Simulation summary

## wurtzite-type AlN, (0001) film at 0% biaxial strain
PBEsol results
remark: not checked against measurements
cell length a: 3.113 angstrom
cell length c: 4.983 angstrom